Calculated properties

scandium platinum phosphide Sc2PtP [Amm2] by r2SCAN => mean interband ε2 from 800 to 2500 nm 16
ytterbium hafnium hydride Yb2HfH8 [Imm2] by r2SCAN with spin–orbit coupling => r2SCAN gap with the coupling 0.00 eV
SrCaAl2 [Cmcm] by r2SCAN => permittivity at 633 nm (ε1) -9.1, permittivity at 633 nm (ε2) 17
Nb2Ru2BiAs [Pm] by r2SCAN => mean Bader basin volume (Nb) 15.4 Å³, mean Bader basin volume (Ru) 19.4 Å³, mean Bader basin volume (Bi) 24.3 Å³, mean Bader basin volume (As) 20.2 Å³
molybdenum chromium gallium carbide Mo3CrGa2C2 [P3m1] by r2SCAN => net magnetic moment 0.30 μB/atom
strontium palladium silicide SrPdSi [P2_1/c] by HSE06 => calculated band gap 0.00 eV
hafnium niobium aluminum carbide HfNb2AlC2 [P6_3/mmc] by r2SCAN => interband ε2 (0.5 eV) 22, interband ε2 (0.75 eV) 22, interband ε2 (1 eV) 21, interband ε2 (1.25 eV) 21, interband ε2 (1.5 eV) 22, interband ε2 (2 eV) 19
MnIrPtGa [I-4m2] by r2SCAN => absorption of a small sphere in water (400 to 700 nm) 10 μm²/μm³, absorption of a small sphere in water (700 to 1350 nm) 3.6 μm²/μm³
uranium tin nitride U2SnN2 [I4/mmm] by r2SCAN => net magnetic moment 0.60 μB/atom
Ca-Pd-Tl-Pb compound Ca3Pd3TlPb2 [Amm2] by r2SCAN => states at Fermi level with spin-orbit coupling 0.41 per eV per atom
tantalum cobalt germanide Ta4CoGe [P4/mcc] by r2SCAN => interband ε2 (3 eV) 20, interband ε2 (5 eV) 12
Ni5V(PO4)6 [R3] by r2SCAN+U shifted to the HSE06 gap => refractive index at 589 nm (across c) 1.92, refractive index at 589 nm (along c) 1.76
BaKI2Br [Cmcm] by r2SCAN+rVV10 => distance to the next valence band 0.10 eV
lithium manganese nitride Li3MnN2 [Cmcm] by r2SCAN => states at the Fermi level 0.23 per eV per atom
AlKPo2 [I4/mcm] by r2SCAN+rVV10 => hole mass (in the ab plane) 0.49 m_e, hole mass (along c) 0.96 m_e
Y-Ir-In compound Y8IrIn2 [C2/m] by r2SCAN => calculated band gap with spin-orbit coupling 0.00 eV